compound	case	method	remark	result
amorphous HfO2 with 6.7 OH per nm²	surface O atom (bonded to H and Hf, and to Ge of the adsorbate; 0.1 Å below the adsorbate-free surface's top heavy atom; one of 2 alike) beside intact adsorbed GeCl4, coverage 0.84 per nm²	r2SCAN+rVV10	one small patch, and a learned potential made the glass; at best metastable, as a reacted form is lower	internuclear distance of the oxygen-hydrogen bond 0.97 Å; internuclear distance of the oxygen-hafnium bond 2.16 Å; O–Ge bond length to the adsorbate 1.95 Å
α-cristobalite SiO2(101) with 2.4 OSiMe3 and 2.4 OH per nm²	O atom (in a molecule with no bond to the surface; bonded to H and C; donating an H bond to O) of intact adsorbed tBuCOOH, coverage 0.61 per nm²	r2SCAN+rVV10	one of several forms of this termination; at best metastable, as a reacted form is lower	internuclear distance of the oxygen-hydrogen bond 0.98 Å; internuclear distance of the oxygen-carbon bond 1.34 Å; H···A contact length of the donated hydrogen bond (A = O) 1.82 Å; height z (z = 0 at the top heavy atom of the adsorbate-free surface) -0.6 Å